DFT results

Task: estimate the r2SCAN result for Ti2MoNi (P4/mmm).
Answer: average interband ε₂ between 800 and 2500 nm 44

Q: What does r2SCAN give for YZr3Zn4 (R-3m)?
A: The ρλ along the worst axis is 22.9 ×10⁻¹⁶ Ω m².